Relaxed structures from a DFT study of an adlayer of NH on Al-terminated D023-ZrAl3(110)

They can include metastable forms and reference structures, such as a clean host or a free molecule. Learned potentials proposed many of the starting structures, and made any amorphous part.

A slab (Al66H9N9Zr18), relaxed in rev-vdW-DF2 with the first 48 atoms held:
102
Lattice="12.1265 0 0 -0.2084 12.1247 0 0 0 25" pbc="T T F"
Al 6.063 0 6
Al 0.993 1.01 6
Al 8.05 2.021 6
Al 2.979 3.031 6
Al 10.036 4.042 6
Al 4.966 5.052 6
Al -0.104 6.062 6
Al 6.952 7.073 6
Al 1.882 8.083 6
Al 8.938 9.094 6
Al 3.869 10.104 6
Al 10.925 11.114 6
Al 3.529 0.505 7.417
Zr 10.662 1.439 7.417
Zr 5.437 2.602 7.417
Al 0.444 3.537 7.417
Al 7.502 4.546 7.417
Zr 2.508 5.481 7.417
Zr 9.41 6.644 7.417
Al 4.416 7.579 7.417
Al 11.474 8.588 7.417
Zr 6.481 9.523 7.417
Zr 1.256 10.685 7.417
Al 8.389 11.62 7.417
Al 6.063 0 8.834
Al 0.993 1.01 8.834
Al 8.05 2.021 8.834
Al 2.979 3.031 8.834
Al 10.036 4.042 8.834
Al 4.966 5.052 8.834
Al -0.104 6.062 8.834
Al 6.952 7.073 8.834
Al 1.882 8.083 8.834
Al 8.938 9.094 8.834
Al 3.869 10.104 8.834
Al 10.925 11.114 8.834
Zr 3.451 0.581 10.25
Al 10.584 1.516 10.25
Al 5.515 2.525 10.25
Zr 0.522 3.46 10.25
Zr 7.423 4.623 10.25
Al 2.43 5.558 10.25
Al 9.488 6.567 10.25
Zr 4.495 7.502 10.25
Zr 11.396 8.665 10.25
Al 6.403 9.599 10.25
Al 1.334 10.608 10.25
Zr 8.467 11.543 10.25
Al 6.043 0.006 11.648
Al 8.044 2.04 11.648
Al 2.973 3.011 11.717
Al 10.02 4.062 11.653
Al 4.986 5.059 11.717
Al 12.003 6.076 11.658
Al 1.867 8.103 11.658
Al 3.848 10.12 11.653
Al 1.019 1.017 11.755
Al 6.947 7.047 11.755
Al 8.973 9.102 11.787
Al 10.917 11.08 11.786
Zr 10.627 1.473 13.015
Zr 6.447 9.557 13.015
Zr 5.457 2.583 13.093
Zr 2.495 5.494 13.056
Al 11.512 8.55 13.129
Al 8.35 11.659 13.126
Al 3.524 0.55 13.198
Al 0.478 3.526 13.177
Al 7.456 4.551 13.197
Al 4.427 7.545 13.177
Zr 9.364 6.653 13.294
Zr 1.245 10.73 13.292
Al 10.045 3.973 14.333
Al 3.935 10.098 14.334
Al 8.074 2.014 14.367
Al -0.047 6.011 14.36
Al 1.936 8.027 14.361
Al 5.863 12.101 14.367
Al 2.989 3.047 14.537
Al 4.951 5.044 14.536
Al 1.094 1.273 14.576
Al 6.691 6.972 14.578
Al 8.725 9.257 14.78
Al 10.755 11.315 14.774
N 6.452 1.605 15.097
N 10.481 5.565 15.117
N 2.351 9.634 15.117
N 9.68 2.383 15.152
N 1.507 6.465 15.183
N 5.518 10.49 15.153
N 8.339 7.505 15.27
N 0.37 11.743 15.268
N 9.785 10.244 15.869
H 6.094 1.957 15.986
H 1.896 6.083 16.044
H 10.001 2.069 16.068
H 10.226 5.807 16.077
H 2.103 9.887 16.076
H 5.837 10.174 16.07
H 8.694 7.12 16.152
H 0.759 11.398 16.152
H 10.209 9.829 16.704

A slab (Al66H9N9Zr18), relaxed in rev-vdW-DF2 with the first 48 atoms held:
102
Lattice="12.1265 0 0 -0.2084 12.1247 0 0 0 25" pbc="T T F"
Al 6.063 0 6
Al 0.993 1.01 6
Al 8.05 2.021 6
Al 2.979 3.031 6
Al 10.036 4.042 6
Al 4.966 5.052 6
Al -0.104 6.062 6
Al 6.952 7.073 6
Al 1.882 8.083 6
Al 8.938 9.094 6
Al 3.869 10.104 6
Al 10.925 11.114 6
Al 3.529 0.505 7.417
Zr 10.662 1.439 7.417
Zr 5.437 2.602 7.417
Al 0.444 3.537 7.417
Al 7.502 4.546 7.417
Zr 2.508 5.481 7.417
Zr 9.41 6.644 7.417
Al 4.416 7.579 7.417
Al 11.474 8.588 7.417
Zr 6.481 9.523 7.417
Zr 1.256 10.685 7.417
Al 8.389 11.62 7.417
Al 6.063 0 8.834
Al 0.993 1.01 8.834
Al 8.05 2.021 8.834
Al 2.979 3.031 8.834
Al 10.036 4.042 8.834
Al 4.966 5.052 8.834
Al -0.104 6.062 8.834
Al 6.952 7.073 8.834
Al 1.882 8.083 8.834
Al 8.938 9.094 8.834
Al 3.869 10.104 8.834
Al 10.925 11.114 8.834
Zr 3.451 0.581 10.25
Al 10.584 1.516 10.25
Al 5.515 2.525 10.25
Zr 0.522 3.46 10.25
Zr 7.423 4.623 10.25
Al 2.43 5.558 10.25
Al 9.488 6.567 10.25
Zr 4.495 7.502 10.25
Zr 11.396 8.665 10.25
Al 6.403 9.599 10.25
Al 1.334 10.608 10.25
Zr 8.467 11.543 10.25
Al 6.044 0.041 11.615
Al 1.883 8.093 11.649
Al 3.829 10.116 11.613
Al 8.025 2.05 11.658
Al 2.979 3.012 11.735
Al 10.013 4.069 11.66
Al 4.987 5.053 11.732
Al 12.008 6.061 11.653
Al 1.014 1.002 11.772
Al 6.955 7.045 11.776
Al 8.973 9.103 11.778
Al 10.922 11.076 11.776
Zr 10.598 1.451 13.029
Zr 2.497 5.512 13.025
Zr 6.467 9.558 12.972
Al 0.423 3.543 13.137
Al 4.415 7.61 13.111
Al 11.583 8.5 13.11
Al 8.353 11.63 13.109
Al 3.478 0.544 13.198
Zr 5.418 2.617 13.243
Al 7.508 4.543 13.157
Zr 1.257 10.686 13.299
Zr 9.37 6.694 13.361
Al 4.029 10.15 14.286
Al 5.808 11.966 14.302
Al 8.067 1.941 14.368
Al 10.045 3.982 14.352
Al -0.01 6.023 14.371
Al 1.988 8.017 14.378
Al 2.796 2.933 14.528
Al 5.115 5.247 14.535
Al 0.932 1.187 14.598
Al 6.693 7.245 14.699
Al 10.715 11.319 14.815
Al 8.493 9.34 14.947
N 6.448 1.456 15.082
N 10.537 5.553 15.147
N 2.471 9.621 15.11
N 9.618 2.423 15.189
N 4.387 3.655 15.197
N 1.586 6.418 15.17
N 8.455 7.493 15.305
N 0.375 11.598 15.274
N 9.705 10.289 15.913
H 6.145 1.739 16.017
H 1.952 6.043 16.047
H 9.965 2.094 16.09
H 4.708 3.333 16.119
H 10.307 5.779 16.118
H 2.204 9.898 16.057
H 0.781 11.25 16.147
H 8.828 7.071 16.16
H 10.162 9.823 16.702

A slab (Al66H9N9Zr18), relaxed in rev-vdW-DF2 with the first 48 atoms held:
102
Lattice="12.1265 0 0 -0.2084 12.1247 0 0 0 25" pbc="T T F"
Al 6.063 0 6
Al 0.993 1.01 6
Al 8.05 2.021 6
Al 2.979 3.031 6
Al 10.036 4.042 6
Al 4.966 5.052 6
Al -0.104 6.062 6
Al 6.952 7.073 6
Al 1.882 8.083 6
Al 8.938 9.094 6
Al 3.869 10.104 6
Al 10.925 11.114 6
Al 3.529 0.505 7.417
Zr 10.662 1.439 7.417
Zr 5.437 2.602 7.417
Al 0.444 3.537 7.417
Al 7.502 4.546 7.417
Zr 2.508 5.481 7.417
Zr 9.41 6.644 7.417
Al 4.416 7.579 7.417
Al 11.474 8.588 7.417
Zr 6.481 9.523 7.417
Zr 1.256 10.685 7.417
Al 8.389 11.62 7.417
Al 6.063 0 8.834
Al 0.993 1.01 8.834
Al 8.05 2.021 8.834
Al 2.979 3.031 8.834
Al 10.036 4.042 8.834
Al 4.966 5.052 8.834
Al -0.104 6.062 8.834
Al 6.952 7.073 8.834
Al 1.882 8.083 8.834
Al 8.938 9.094 8.834
Al 3.869 10.104 8.834
Al 10.925 11.114 8.834
Zr 3.451 0.581 10.25
Al 10.584 1.516 10.25
Al 5.515 2.525 10.25
Zr 0.522 3.46 10.25
Zr 7.423 4.623 10.25
Al 2.43 5.558 10.25
Al 9.488 6.567 10.25
Zr 4.495 7.502 10.25
Zr 11.396 8.665 10.25
Al 6.403 9.599 10.25
Al 1.334 10.608 10.25
Zr 8.467 11.543 10.25
Al 6.038 0.015 11.649
Al 8.033 2.045 11.649
Al 10.01 4.057 11.649
Al 12.006 6.087 11.649
Al 1.857 8.098 11.649
Al 3.852 10.129 11.649
Al 1.017 1.013 11.746
Al 2.977 3.007 11.746
Al 4.99 5.055 11.746
Al 6.95 7.049 11.746
Al 8.963 9.096 11.746
Al 10.923 11.09 11.746
Zr 10.626 1.474 13.006
Zr 2.473 5.516 13.005
Zr 6.445 9.558 13.006
Al 0.427 3.553 13.136
Al 4.4 7.595 13.136
Al 8.372 11.637 13.136
Al 3.499 0.533 13.19
Al 7.472 4.575 13.19
Al 11.445 8.616 13.189
Zr 5.409 2.629 13.266
Zr 9.383 6.669 13.265
Zr 1.229 10.71 13.265
Al 8.106 2.006 14.344
Al 10.056 3.983 14.345
Al -0.046 6.046 14.344
Al 1.902 8.024 14.344
Al 3.925 10.088 14.344
Al 5.874 12.067 14.345
Al 1.008 1.2 14.579
Al 2.788 3.014 14.58
Al 4.979 5.243 14.58
Al 6.762 7.054 14.578
Al 8.953 9.284 14.579
Al 10.735 11.096 14.579
N 6.514 1.543 15.11
N 10.488 5.583 15.11
N 2.334 9.624 15.11
N 9.692 2.391 15.157
N 4.436 3.585 15.248
N 1.542 6.43 15.154
N 8.409 7.627 15.247
N 5.511 10.475 15.157
N 0.256 11.668 15.247
H 6.25 1.803 16.062
H 10.035 2.053 16.057
H 4.809 3.219 16.13
H 10.226 5.843 16.063
H 1.885 6.092 16.055
H 8.781 7.261 16.129
H 2.07 9.884 16.063
H 5.854 10.137 16.057
H 0.629 11.303 16.129

A slab (Al66H9N9Zr18), relaxed in rev-vdW-DF2 with the first 48 atoms held:
102
Lattice="12.1265 0 0 -0.2084 12.1247 0 0 0 25" pbc="T T F"
Al 6.063 0 6
Al 0.993 1.01 6
Al 8.05 2.021 6
Al 2.979 3.031 6
Al 10.036 4.042 6
Al 4.966 5.052 6
Al -0.104 6.062 6
Al 6.952 7.073 6
Al 1.882 8.083 6
Al 8.938 9.094 6
Al 3.869 10.104 6
Al 10.925 11.114 6
Al 3.529 0.505 7.417
Zr 10.662 1.439 7.417
Zr 5.437 2.602 7.417
Al 0.444 3.537 7.417
Al 7.502 4.546 7.417
Zr 2.508 5.481 7.417
Zr 9.41 6.644 7.417
Al 4.416 7.579 7.417
Al 11.474 8.588 7.417
Zr 6.481 9.523 7.417
Zr 1.256 10.685 7.417
Al 8.389 11.62 7.417
Al 6.063 0 8.834
Al 0.993 1.01 8.834
Al 8.05 2.021 8.834
Al 2.979 3.031 8.834
Al 10.036 4.042 8.834
Al 4.966 5.052 8.834
Al -0.104 6.062 8.834
Al 6.952 7.073 8.834
Al 1.882 8.083 8.834
Al 8.938 9.094 8.834
Al 3.869 10.104 8.834
Al 10.925 11.114 8.834
Zr 3.451 0.581 10.25
Al 10.584 1.516 10.25
Al 5.515 2.525 10.25
Zr 0.522 3.46 10.25
Zr 7.423 4.623 10.25
Al 2.43 5.558 10.25
Al 9.488 6.567 10.25
Zr 4.495 7.502 10.25
Zr 11.396 8.665 10.25
Al 6.403 9.599 10.25
Al 1.334 10.608 10.25
Zr 8.467 11.543 10.25
Al 10.013 4.046 11.608
Al -0.096 6.072 11.612
Al 6.026 0.028 11.657
Al 8.017 2.05 11.658
Al 2.972 3.011 11.733
Al 4.981 5.063 11.729
Al 1.877 8.099 11.657
Al 3.842 10.13 11.663
Al 1.014 1.006 11.775
Al 6.943 7.059 11.759
Al 8.965 9.118 11.767
Al 10.914 11.085 11.78
Zr 10.601 1.484 13.025
Zr 2.471 5.503 13.041
Zr 9.388 6.673 13.143
Al 4.388 7.599 13.142
Al 11.511 8.528 13.132
Zr 6.463 9.565 13.065
Al 8.361 11.664 13.137
Al 3.505 0.517 13.168
Zr 5.415 2.647 13.233
Al 0.42 3.544 13.169
Al 7.492 4.594 13.163
Zr 1.224 10.69 13.3
Al 10.111 4.14 14.289
Al 11.934 5.965 14.313
Al 8.113 2.08 14.357
Al 1.852 7.975 14.364
Al 3.908 10.072 14.36
Al 5.884 12.112 14.359
Al 2.799 2.885 14.51
Al 5.116 5.267 14.524
Al 0.907 1.199 14.61
Al 6.825 7.157 14.651
Al 8.684 9.18 14.846
Al 10.711 11.335 14.819
N 6.516 1.601 15.106
N 9.693 2.558 15.131
N 1.444 6.343 15.097
N 4.342 3.696 15.176
N 8.617 7.337 15.213
N 2.354 9.537 15.15
N 5.439 10.568 15.197
N 0.373 11.613 15.278
N 9.764 10.209 15.882
H 6.219 1.877 16.045
H 10.054 2.232 16.028
H 1.792 5.974 15.984
H 9.059 6.864 16.005
H 4.644 3.399 16.113
H 2.099 9.795 16.105
H 5.794 10.229 16.091
H 0.785 11.257 16.145
H 10.248 9.764 16.669

A slab (Al66H12N12Zr18), relaxed in rev-vdW-DF2 with the first 48 atoms held:
108
Lattice="12.1265 0 0 -0.2084 12.1247 0 0 0 25" pbc="T T F"
Al 6.063 0 6
Al 0.993 1.01 6
Al 8.05 2.021 6
Al 2.979 3.031 6
Al 10.036 4.042 6
Al 4.966 5.052 6
Al -0.104 6.062 6
Al 6.952 7.073 6
Al 1.882 8.083 6
Al 8.938 9.094 6
Al 3.869 10.104 6
Al 10.925 11.114 6
Al 3.529 0.505 7.417
Zr 10.662 1.439 7.417
Zr 5.437 2.602 7.417
Al 0.444 3.537 7.417
Al 7.502 4.546 7.417
Zr 2.508 5.481 7.417
Zr 9.41 6.644 7.417
Al 4.416 7.579 7.417
Al 11.474 8.588 7.417
Zr 6.481 9.523 7.417
Zr 1.256 10.685 7.417
Al 8.389 11.62 7.417
Al 6.063 0 8.834
Al 0.993 1.01 8.834
Al 8.05 2.021 8.834
Al 2.979 3.031 8.834
Al 10.036 4.042 8.834
Al 4.966 5.052 8.834
Al -0.104 6.062 8.834
Al 6.952 7.073 8.834
Al 1.882 8.083 8.834
Al 8.938 9.094 8.834
Al 3.869 10.104 8.834
Al 10.925 11.114 8.834
Zr 3.451 0.581 10.25
Al 10.584 1.516 10.25
Al 5.515 2.525 10.25
Zr 0.522 3.46 10.25
Zr 7.423 4.623 10.25
Al 2.43 5.558 10.25
Al 9.488 6.567 10.25
Zr 4.495 7.502 10.25
Zr 11.396 8.665 10.25
Al 6.403 9.599 10.25
Al 1.334 10.608 10.25
Zr 8.467 11.543 10.25
Al 6.045 0.032 11.653
Al 8.017 2.038 11.652
Al 10.018 4.074 11.652
Al 11.989 6.08 11.652
Al 1.864 8.115 11.653
Al 3.836 10.121 11.652
Al 1.025 1.015 11.774
Al 2.975 2.999 11.774
Al 4.998 5.057 11.774
Al 6.947 7.041 11.774
Al 8.971 9.098 11.774
Al 10.92 11.082 11.774
Zr 10.639 1.462 13.028
Zr 2.485 5.504 13.029
Zr 6.457 9.546 13.029
Al 3.582 0.452 13.1
Al 0.421 3.559 13.094
Al 7.555 4.493 13.099
Al 4.394 7.601 13.094
Al 11.527 8.535 13.1
Al 8.367 11.642 13.094
Zr 5.398 2.64 13.324
Zr 9.37 6.682 13.324
Zr 1.217 10.723 13.324
Al 8.117 1.992 14.35
Al 10.069 3.974 14.351
Al -0.037 6.033 14.35
Al 1.915 8.016 14.351
Al 3.935 10.075 14.35
Al 5.888 12.058 14.351
Al 0.735 1.24 14.824
Al 2.745 3.286 14.825
Al 4.706 5.282 14.826
Al 6.717 7.328 14.826
Al 8.679 9.323 14.825
Al 10.69 11.368 14.824
N 6.55 1.509 15.13
N 10.522 5.55 15.13
N 2.368 9.593 15.13
N 9.66 2.424 15.201
N 1.505 6.467 15.201
N 5.478 10.508 15.201
N 4.544 3.479 15.275
N 8.517 7.521 15.275
N 0.362 11.564 15.275
N 1.749 2.253 15.931
N 5.721 6.296 15.932
N 9.694 10.337 15.932
H 6.325 1.732 16.102
H 9.983 2.105 16.114
H 4.928 3.1 16.145
H 10.297 5.772 16.102
H 1.829 6.148 16.113
H 8.903 7.143 16.145
H 2.142 9.816 16.102
H 5.802 10.189 16.113
H 0.746 11.186 16.147
H 2.208 1.802 16.729
H 6.179 5.845 16.73
H 10.153 9.886 16.729

A slab (Al66H12N12Zr18), relaxed in rev-vdW-DF2 with the first 48 atoms held:
108
Lattice="12.1265 0 0 -0.2084 12.1247 0 0 0 25" pbc="T T F"
Al 6.063 0 6
Al 0.993 1.01 6
Al 8.05 2.021 6
Al 2.979 3.031 6
Al 10.036 4.042 6
Al 4.966 5.052 6
Al -0.104 6.062 6
Al 6.952 7.073 6
Al 1.882 8.083 6
Al 8.938 9.094 6
Al 3.869 10.104 6
Al 10.925 11.114 6
Al 3.529 0.505 7.417
Zr 10.662 1.439 7.417
Zr 5.437 2.602 7.417
Al 0.444 3.537 7.417
Al 7.502 4.546 7.417
Zr 2.508 5.481 7.417
Zr 9.41 6.644 7.417
Al 4.416 7.579 7.417
Al 11.474 8.588 7.417
Zr 6.481 9.523 7.417
Zr 1.256 10.685 7.417
Al 8.389 11.62 7.417
Al 6.063 0 8.834
Al 0.993 1.01 8.834
Al 8.05 2.021 8.834
Al 2.979 3.031 8.834
Al 10.036 4.042 8.834
Al 4.966 5.052 8.834
Al -0.104 6.062 8.834
Al 6.952 7.073 8.834
Al 1.882 8.083 8.834
Al 8.938 9.094 8.834
Al 3.869 10.104 8.834
Al 10.925 11.114 8.834
Zr 3.451 0.581 10.25
Al 10.584 1.516 10.25
Al 5.515 2.525 10.25
Zr 0.522 3.46 10.25
Zr 7.423 4.623 10.25
Al 2.43 5.558 10.25
Al 9.488 6.567 10.25
Zr 4.495 7.502 10.25
Zr 11.396 8.665 10.25
Al 6.403 9.599 10.25
Al 1.334 10.608 10.25
Zr 8.467 11.543 10.25
Al 6.032 0.031 11.642
Al 11.999 6.092 11.643
Al 3.833 10.134 11.647
Al 1.02 1.022 11.742
Al 8.031 2.009 11.71
Al 10.056 4.051 11.7
Al 1.851 8.121 11.651
Al 10.926 11.101 11.721
Al 2.97 3.003 11.792
Al 4.958 5.061 11.768
Al 6.937 7.07 11.778
Al 8.959 9.08 11.767
Zr 10.639 1.474 13.022
Al 7.401 4.625 12.962
Zr 2.473 5.534 13.035
Zr 6.429 9.565 13.023
Al 3.533 0.506 13.124
Al 0.438 3.55 13.095
Al 4.376 7.629 13.098
Al 8.378 11.64 13.113
Al 11.433 8.602 13.153
Zr 1.212 10.724 13.245
Zr 5.382 2.607 13.321
Zr 9.411 6.663 13.319
Al -0.012 5.997 14.327
Al 1.862 8.067 14.346
Al 5.947 12.055 14.33
Al 3.897 10.122 14.354
Al 8.214 2.058 14.545
Al 10.7 10.981 14.5
Al 10.066 3.877 14.568
N 8.116 4.017 14.572
Al 8.838 9.274 14.599
Al 0.958 1.206 14.678
Al 2.803 3.338 14.823
Al 4.694 5.335 14.808
Al 6.748 7.442 14.847
N 6.578 1.509 15.124
N 10.556 5.537 15.13
N 2.308 9.659 15.113
N 9.949 2.137 15.214
N 1.503 6.504 15.19
N 5.451 10.535 15.192
N 0.145 11.661 15.206
N 4.617 3.518 15.254
N 8.568 7.546 15.274
H 7.69 4.437 15.41
N 1.828 2.238 15.887
N 5.796 6.298 15.883
H 10.404 1.663 15.993
H 6.24 1.707 16.07
H 5.003 3.154 16.13
H 10.347 5.87 16.074
H 1.83 6.192 16.104
H 8.97 7.196 16.148
H 2.036 9.927 16.061
H 5.785 10.196 16.093
H 0.463 11.317 16.121
H 2.266 1.804 16.705
H 6.179 5.899 16.744

A slab (Al66H12N12Zr18), relaxed in rev-vdW-DF2 with the first 48 atoms held:
108
Lattice="12.1265 0 0 -0.2084 12.1247 0 0 0 25" pbc="T T F"
Al 6.063 0 6
Al 0.993 1.01 6
Al 8.05 2.021 6
Al 2.979 3.031 6
Al 10.036 4.042 6
Al 4.966 5.052 6
Al -0.104 6.062 6
Al 6.952 7.073 6
Al 1.882 8.083 6
Al 8.938 9.094 6
Al 3.869 10.104 6
Al 10.925 11.114 6
Al 3.529 0.505 7.417
Zr 10.662 1.439 7.417
Zr 5.437 2.602 7.417
Al 0.444 3.537 7.417
Al 7.502 4.546 7.417
Zr 2.508 5.481 7.417
Zr 9.41 6.644 7.417
Al 4.416 7.579 7.417
Al 11.474 8.588 7.417
Zr 6.481 9.523 7.417
Zr 1.256 10.685 7.417
Al 8.389 11.62 7.417
Al 6.063 0 8.834
Al 0.993 1.01 8.834
Al 8.05 2.021 8.834
Al 2.979 3.031 8.834
Al 10.036 4.042 8.834
Al 4.966 5.052 8.834
Al -0.104 6.062 8.834
Al 6.952 7.073 8.834
Al 1.882 8.083 8.834
Al 8.938 9.094 8.834
Al 3.869 10.104 8.834
Al 10.925 11.114 8.834
Zr 3.451 0.581 10.25
Al 10.584 1.516 10.25
Al 5.515 2.525 10.25
Zr 0.522 3.46 10.25
Zr 7.423 4.623 10.25
Al 2.43 5.558 10.25
Al 9.488 6.567 10.25
Zr 4.495 7.502 10.25
Zr 11.396 8.665 10.25
Al 6.403 9.599 10.25
Al 1.334 10.608 10.25
Zr 8.467 11.543 10.25
Al 8.027 2.031 11.65
Al 1.871 8.105 11.649
Al 9.997 4.092 11.661
Al 11.971 6.1 11.661
Al 6.919 7.021 11.701
Al 8.99 9.128 11.701
Al 3.883 10.077 11.665
Al 5.882 12.111 11.665
Al 1.022 1.028 11.787
Al 2.962 3.001 11.787
Al 4.98 5.044 11.788
Al 10.933 11.1 11.788
Al 3.651 0.384 13.074
Zr 10.64 1.504 13.052
Al 0.368 3.611 13.114
Al 7.505 4.519 13.092
Zr 2.443 5.501 13.052
Al 4.419 7.533 13.096
Al 11.501 8.584 13.092
Al 8.434 11.618 13.096
Zr 9.33 6.722 13.19
Zr 6.585 9.419 13.177
Zr 5.393 2.599 13.344
Zr 1.258 10.729 13.344
Al 8.11 1.981 14.333
Al 1.921 8.023 14.333
Al 10.003 4.091 14.368
Al 11.972 6.092 14.368
Al 4 10.014 14.355
Al 5.944 11.994 14.355
Al 6.687 6.794 14.509
Al 9.212 9.363 14.509
Al 0.715 1.286 14.846
Al 2.698 3.305 14.846
Al 4.546 5.206 14.926
N 7.948 8.08 14.894
Al 10.764 11.532 14.926
N 6.566 1.453 15.137
N 10.339 5.73 15.115
N 2.424 9.575 15.137
N 9.602 2.537 15.201
N 1.392 6.522 15.201
N 5.587 10.401 15.167
N 4.521 3.364 15.265
N 0.478 11.588 15.266
N 5.734 6.151 15.918
H 7.895 8.132 15.928
N 9.839 10.327 15.918
N 1.692 2.31 15.972
H 10.043 6.021 16.049
H 6.364 1.668 16.116
H 9.94 2.222 16.109
H 4.911 2.958 16.12
H 1.714 6.189 16.109
H 2.206 9.774 16.116
H 5.933 10.061 16.067
H 0.891 11.205 16.12
H 6.204 5.682 16.698
H 10.316 9.866 16.698
H 2.16 1.849 16.759

A slab (Al66H12N12Zr18), relaxed in rev-vdW-DF2 with the first 48 atoms held:
108
Lattice="12.1265 0 0 -0.2084 12.1247 0 0 0 25" pbc="T T F"
Al 6.063 0 6
Al 0.993 1.01 6
Al 8.05 2.021 6
Al 2.979 3.031 6
Al 10.036 4.042 6
Al 4.966 5.052 6
Al -0.104 6.062 6
Al 6.952 7.073 6
Al 1.882 8.083 6
Al 8.938 9.094 6
Al 3.869 10.104 6
Al 10.925 11.114 6
Al 3.529 0.505 7.417
Zr 10.662 1.439 7.417
Zr 5.437 2.602 7.417
Al 0.444 3.537 7.417
Al 7.502 4.546 7.417
Zr 2.508 5.481 7.417
Zr 9.41 6.644 7.417
Al 4.416 7.579 7.417
Al 11.474 8.588 7.417
Zr 6.481 9.523 7.417
Zr 1.256 10.685 7.417
Al 8.389 11.62 7.417
Al 6.063 0 8.834
Al 0.993 1.01 8.834
Al 8.05 2.021 8.834
Al 2.979 3.031 8.834
Al 10.036 4.042 8.834
Al 4.966 5.052 8.834
Al -0.104 6.062 8.834
Al 6.952 7.073 8.834
Al 1.882 8.083 8.834
Al 8.938 9.094 8.834
Al 3.869 10.104 8.834
Al 10.925 11.114 8.834
Zr 3.451 0.581 10.25
Al 10.584 1.516 10.25
Al 5.515 2.525 10.25
Zr 0.522 3.46 10.25
Zr 7.423 4.623 10.25
Al 2.43 5.558 10.25
Al 9.488 6.567 10.25
Zr 4.495 7.502 10.25
Zr 11.396 8.665 10.25
Al 6.403 9.599 10.25
Al 1.334 10.608 10.25
Zr 8.467 11.543 10.25
Al 8.045 2.005 11.644
Al 11.997 6.039 11.637
Al 3.853 10.123 11.633
Al 6.055 0.013 11.654
Al 1.019 0.997 11.737
Al 10.028 4.034 11.662
Al 1.859 8.108 11.672
Al 10.9 11.12 11.706
Al 2.983 3.011 11.763
Al 5.009 5.051 11.771
Al 6.955 7.039 11.753
Al 8.954 9.103 11.78
Zr 2.504 5.538 13.008
Zr 6.458 9.53 13.035
Al 3.54 0.477 13.127
Al 0.477 3.542 13.131
Al 7.535 4.486 13.082
Al 4.468 7.584 13.074
Al 11.39 8.502 13.054
Al 8.452 11.57 13.136
Zr 10.727 1.388 13.225
Zr 1.251 10.589 13.158
Zr 5.414 2.611 13.306
Zr 9.338 6.648 13.362
Al 8.098 2.011 14.309
Al 10.12 3.991 14.341
Al -0.041 6.057 14.314
Al 3.918 10.198 14.312
Al 5.961 12.043 14.337
Al 1.265 1.125 14.492
Al 2.301 7.925 14.48
N 11.785 9.703 14.463
Al 2.763 3.165 14.599
Al 6.681 7.295 14.845
Al 4.656 5.211 14.863
Al 8.496 9.308 14.97
Al 10.668 11.114 14.958
N 6.562 1.503 15.128
N 2.353 9.643 15.074
N 11.8 0.554 15.248
N 9.617 2.468 15.18
N 10.542 5.556 15.15
N 5.457 10.534 15.205
N 4.485 3.407 15.284
N 1.438 6.546 15.25
N 8.499 7.47 15.299
H -0.048 9.206 15.315
N 5.669 6.261 15.942
H 2.02 9.96 15.987
H 11.531 1.108 16.067
H 6.332 1.733 16.096
H 9.865 2.163 16.121
H 4.838 2.962 16.134
H 10.341 5.781 16.126
H 1.695 6.108 16.136
H 5.713 10.193 16.131
N 9.448 10.382 16.1
H 8.889 7.083 16.164
H 8.876 11.033 16.648
H 6.116 5.84 16.763
